1. Ir4Hg3Si (#139): DFT (PBEsol) formation enthalpy 0.3 eV per atom
2. CaAu2GeS2Se2 (#18): HSE06 hybrid DFT formation enthalpy -0.7 eV per atom
3. BaSrSTe (#160): PET-MAD-S 1.6+D3(BJ) (machine-learned potential) formation enthalpy -2.3 eV per atom
4. LaSnSbO6 (#163): LAK (remark: doubtful: it includes the strain energy of another functional's geometry) formation enthalpy -2.5 eV per atom
5. ZrRu6Si5 (#65): r2SCAN meta-GGA formation enthalpy -0.7 eV per atom
6. MgCdHg2Se4 (#160): DFT (PBEsol) formation enthalpy -0.5 eV per atom
7. MgNbCo4Ga2 (#123): MACE-MPA-0 (machine-learned potential) formation enthalpy -0.2 eV per atom
8. TaTiCo4Al2 (#123): OFR2 formation enthalpy -0.6 eV per atom
9. Pt2RhAl3 (#123): DFT (PBEsol) formation enthalpy -1.0 eV per atom
10. Ti2Ge (I4/mcm): PET-OMat-S (machine-learned potential) formation enthalpy -0.6 eV per atom
11. Sr4Si3O10 (#139): TPSS (remark: doubtful: it includes the strain energy of another functional's geometry) formation enthalpy -2.9 eV per atom
12. Cr2Rh3 (I4/mmm): MACE-MPA-0 (machine-learned potential) formation enthalpy -0.1 eV per atom
13. SrPt4O8 (R-3m): WC (remark: doubtful: it includes the strain energy of another functional's geometry) formation enthalpy -0.9 eV per atom
14. Mo3Hf2Ta3C8 (#10): vdW-DF2 (remark: doubtful: it includes the strain energy of another functional's geometry) formation enthalpy -0.4 eV per atom
15. cuprous hexafluoroantimonate (#156): rev-vdW-DF2 formation enthalpy -2.0 eV per atom
16. Hf3TiSe7Te (#156): PET-MAD-S 1.6 (machine-learned potential) (remark: doubtful: it includes the strain energy of another functional's geometry) formation enthalpy -1.4 eV per atom